Mg$_2$NiAgSb$_2$ [P$\bar{4}$m2] by DFT (PBEsol) (remark: doubtful: the cell and its end members may not have kept one structure) → ΔH$_{mix}$ relative to MgNiSb (F$\bar{4}$3m) and MgAgSb (F$\bar{4}$3m) -3.414 meV/atom